Calculated properties

Q: What does r²SCAN on HSE06 geometries give for a Mg_Ga-V_As pair in GaAs (charge +1, spin 1/2, about C3v symmetry, nucleus: As with 4 Ga at 2.45 to 2.46 Å, 6.03 Å from the atom with the most spin, mean of 6 alike) (remark: this charge is never the stable one; not fully relaxed; the isotropic part lacks core polarization; in a test radical the isotropic part was over 25% off the all-electron value)?
A: The isotropic ⁷⁵As hyperfine coupling a is 15.4 MHz and the axial ⁷⁵As hyperfine coupling b (A∥ = a + 2b) is 1.44 MHz.